First-principles data

| Formula | Space group | Functional | Remark | Formation energy [eV/atom] |
|---|---|---|---|---|
| ZrVB4 | Immm | DFT (LDA) | doubtful: it includes the strain energy of another functional's geometry | -0.83 |